DFT results

formula  system  method  result
intermediate in the aqueous cleavage of the Ge-Si bond of Ge(SiH3)2(OH)-SiH3 (a cluster model of SiGe) by F⁻ with NH4⁺  3 further explicit waters, etchant at 1 mol/L, its parts already together, direct path with no adduct; at this point: with the bond broken and a new group on the center  ωB97M-V/SMD//B3LYP-D4  partial charge on the central Ge from IAO population analysis 0.86 e; leaving-silicon IAO charge -0.25 e; WBI(Ge–F, new bond) 0.55
the second intermediate in the aqueous cleavage of the Ge-Si bond of GeH(OH)2-SiH3 (a cluster model of SiGe) by NH2O⁻  3 further explicit waters, etchant at 1 mol/L, associative path; at this point: with the bond broken and a new group on the center  ωB97M-V/SMD//B3LYP-D4  partial charge on the central Ge from IAO population analysis 1.49 e; leaving-silicon IAO charge -0.28 e
third intermediate in the aqueous cleavage of the Ge-Ge bond of Ge(OH)2F-GeH3 (a cluster model of germanium) by OH⁻  3 further explicit waters, etchant at 1 mol/L, associative path; at this point: with the bond broken and a new group on the center  ωB97M-V/SMD//B3LYP-D4  partial charge on the central Ge from IAO population analysis 1.78 e; leaving-germanium IAO charge -0.36 e
third transition state in the aqueous cleavage of the Ge-Ge bond of Ge(OH)2-Ge on an edge of a ten-atom cage cut from germanium and capped with H, as on a (100) face (a cluster model of germanium) by HF2⁻  3 further explicit waters, etchant at 1 mol/L, associative path; at this point: 2 H transfers  ωB97M-V/SMD//B3LYP-D4  partial charge on the central Ge from IAO population analysis 1.38 e; leaving-germanium IAO charge -0.23 e
second intermediate in the aqueous cleavage of the Ge-Si bond of GeH(OH)2-SiH3 (a cluster model of SiGe) by F⁻ with NH4⁺  3 further explicit waters, etchant at 1 mol/L, its parts already together, associative path; at this point: with the bond broken and a new group on the center  ωB97M-V/SMD//B3LYP-D4  partial charge on the central Ge from IAO population analysis 1.54 e; leaving-silicon IAO charge -0.27 e; WBI(Ge–F, new bond) 0.58